DFT results

When RbLiPdCl6 (P312) is calculated with r2SCAN+rVV10, the distance to the next valence band is 0.00 eV. When KNb3O6(TeO3)2 (Pbcm) is calculated with r2SCAN, the distance to the next valence band is 0.00 eV. We ran r2SCAN+rVV10 on Dy(OH)2Cl (P21/m) and found that its distance to the next valence band is 0.08 eV. When C6H3OP (Pnma) is calculated with r2SCAN+rVV10, the distance to the next valence band is 0.00 eV. We ran r2SCAN on SrGa3Al9O19 (P63/mmc) and found that its distance to the next valence band is 0.00 eV. When CsK2NbO4 (I-42m) is calculated with r2SCAN, the distance to the next valence band is 0.00 eV. When C10H15LiO2S (P-1) is calculated with r2SCAN+rVV10, the distance to the next valence band is 0.00 eV. When Cs2Si2Se5 (C2/c) is calculated with r2SCAN+rVV10, the distance to the next valence band is 0.00 eV. We ran r2SCAN on copper silver selenide (AgCuSe) (Cmcm) and found that its distance to the next valence band is 0.18 eV. We ran r2SCAN+rVV10 on MgAl2Se4 (I-4) and found that its distance to the next valence band is 0.00 eV. We ran r2SCAN on cadmium pyrotantalate (Cd2Ta2O7) (Fd-3m) and found that its distance to the next valence band is 0.00 eV. We ran r2SCAN+rVV10 on CaAg2GeSe4 (I222) and found that its distance to the next valence band is 1.73 eV. We ran r2SCAN+rVV10 on C9H19ClN2O2S2Si (Pc) and found that its distance to the next valence band is 0.04 eV. We ran r2SCAN on CsSmW2O8 (P-3m1) and found that its distance to the next valence band is 0.00 eV. We ran r2SCAN+rVV10 on Y6OsI10 (P-1) and found that its distance to the next valence band is 0.06 eV. When CsAcPdO3 (C2/m) is calculated with r2SCAN, the distance to the next valence band is 0.21 eV.